Within LDA (VWN), rhombohedral LaCoO3 (remark: doubtful) is found to have a density of states within about 0.2 eV of the Fermi level of 0.574 states/eV per atom.
Within PBE, B2AsSb (R3m) (-2% uniaxial strain along [0001]) is found to have an energy relative to the unstrained cell of 5.479 meV/atom and a uniaxial stress, positive in tension of -5.438 GPa.